Crystal	Case	Method	Remark	Isotropic hyperfine constant a(²⁹Si) [MHz]	Axial component b of the ²⁹Si hyperfine tensor (A∥ = a + 2b) [MHz]
Si (silicon)	nearest-neighbor Au$_{\mathrm{Si}}$–Na$_{\mathrm{i}}$ pair, charge -1, spin 1/2, about C1 symmetry, nucleus: Si with 4 Si at 2.35 to 2.36 Å, 5.89 Å from the atom with the most spin	r²SCAN on HSE06 geometries	the isotropic part lacks core polarization	-23.0	-3.61
4H-silicon carbide	vanadium on the silicon site next to a carbon monovacancy, 4H polytype, charge -2, spin 1/2, on the hexagonal site of C and the quasi-cubic site of Si, about Cs symmetry, nucleus: Si with 4 C at 1.84 to 1.92 Å, 3.26 Å from the atom with the most spin, mean of 2 alike	r²SCAN on HSE06 geometries	the isotropic part lacks core polarization	-21.5	-0.85